First-principles data

Crystal, Symmetry, Case, Method, Remark, Transition level above valence band (0/-1) [eV], Transition level below conduction band (0/-1) [eV]
Mg3CdTe4, P-43m, Cd on Te's site, DD-RSH-CAM, further charges may be stable, 2.73, 0.61